formula & theory & remark & result \\
\hline
gas-phase reaction Y(OtBu)3 + H2O → Y(OH)(OtBu)2 + tBuOH & CCSD(T)//PBE0-D3(BJ) & not checked against measurements & enthalpy of reaction at 298 K 12.1 kJ/mol \\
gas-phase ligand exchange between MoCl₅ and Si₂H₆ to form MoHCl₄ and SiH₃SiH₂Cl & CCSD(T)//ωB97X-D3(BJ) & not checked against measurements & ΔH_rxn at 298 K -27.8 kJ/mol \\
gas-phase reaction NHNH → NHN + H & ωB97M(2)//PBE0-D3(BJ) & not checked against measurements & enthalpy of reaction at 298 K 261.6 kJ/mol \\
vapor-phase conversion of RhCl(CO) into RhH(CH₃)Cl(CO) via CH₄ oxidative addition & PW6B95-D3(BJ)//ωB97X-D3(BJ) & the same calculation in ωB97M-V missed its lab check on transition metals' reaction enthalpies & ΔH_rxn at 298 K -43.1 kJ/mol \\
gas-phase reaction Ge(NEtMe)4 + H2S → Ge(NEtMe)3(SH) + HNEtMe & PBE0-D3(BJ) & not checked against measurements & enthalpy of reaction at 298 K -37.7 kJ/mol; reaction entropy at 298 K and 1 bar 53 J/(mol K) \\
gas-phase reaction Al(N(CH3)2)2(CH3) → Al(N(CH3)2)2 + CH3 & r2SCAN-D4//PBE0-D3(BJ) & not checked against measurements & enthalpy of reaction at 298 K 323.9 kJ/mol \\
the gas-phase reaction HCOOH → COOH + H & ωB97M-V//PBE0-D3(BJ) & not checked against measurements & enthalpy of reaction at 298 K 410.9 kJ/mol \\
gas-phase reaction SiH2Me2 + NH3 → SiH2Me(NH2) + CH4 & PBE0-D3(BJ) & - & enthalpy of reaction at 298 K -47.4 kJ/mol; reaction entropy at 298 K and 1 bar 4 J/(mol K) \\